First-principles data

Sr4In2N in I41/amd, (103) surface, ending in 2 Sr over In by r²SCAN => tensile surface stress averaged over directions 0.6 N/m
MnP-type ruthenium arsenide, (100) surface plane, outermost layer half a layer of Ru, subsurface As by r²SCAN => tensile surface stress averaged over directions 0.9 N/m
K2NaInSb2 in Cmce, (110) surface plane, outermost layer K, subsurface Sb and Na by r²SCAN+rVV10 => tensile surface stress averaged over directions 0.1 N/m
La6PtSn2 in P-62m, (10-10) surface plane, outermost layer half a layer of La2Pt, subsurface La by r²SCAN => tensile surface stress averaged over directions 0.3 N/m
silver hexacyanocobaltate in P-31m, (10-10) surface plane, outermost layer half a layer of Ag, subsurface 2 N by r²SCAN => tensile surface stress averaged over directions -0.1 N/m
K4ZnBi2 in C2221, (010) surface plane, outermost layer half a layer of K, subsurface K2Zn by r²SCAN+rVV10 => tensile surface stress averaged over directions 0.2 N/m
Tb5Sb3 in P63/mcm, (10-11) surface, ending in half a plane of Tb over Sb by r²SCAN+rVV10 => tensile surface stress averaged over directions 1.2 N/m
Y3C4 in P4/mnc, (100) surface plane, outermost layer Y3C3, subsurface 2 C, Y3C3, Y3C4, Y3C3, 2 C, Y3C3, Y3C3, 2 C, Y3C3, Y3C4, Y3C3, 2 C, Y3C3 and 2 Y by r²SCAN => tensile surface stress averaged over directions 1.0 N/m
La2O2(O2) in C2/m, (001) surface plane, outermost layer O, subsurface La by r²SCAN => tensile surface stress averaged over directions 2.7 N/m
CsUVO6 in P21/c, (100) surface plane, outermost layer Cs, subsurface O by r²SCAN => tensile surface stress averaged over directions -0.5 N/m
ScNiP in Pnma, (001) surface plane, outermost layer Ni, subsurface P by r²SCAN => tensile surface stress averaged over directions 0.8 N/m
Sm2Cr2C3 in C2/m, (100) surface, ending in half a plane of C over Sm by r²SCAN => tensile surface stress averaged over directions 1.3 N/m